Computed values

| formula | system | theory | remark | zero-point vibrational energy (ZPVE) contribution to the reaction energy from isolated reactants to product [eV] |
|---|---|---|---|---|
| Si(100)-(2×1), with one H on each dimer atom | etch step (*Si)2(*SiH)SiH + H2O2(g) → (*Si)(*SiH)SiH(OH) + *Si(OH) (H2O2 breaking the Si-Si back bond; doped with As; As in place of a subsurface Si, two bonds from the site), 1.18 nm² cell | r2SCAN+rVV10 | a state is metallic, and so sensitive to the k-mesh; for very heavy doping, and the dopant's effect is uncertain by about 0.1 eV; other bonds change too | 0.04 |